With r²SCAN+U, we obtain for Ba2 Cu1 Fe1 O5 (#47) a mass density of 6.37 g/cc, a formation energy with respect to competing phases of 31 meV atom⁻¹ and an electronic DOS g(EF) of 0.14 per eV per atom.
With r²SCAN, we obtain for B1 Cs1 S2 (#187) a mass density of 2.55 g/cc, a formation energy with respect to competing phases of 52 meV atom⁻¹ and a crystal binding energy relative to isolated atoms of 4.18 eV/atom.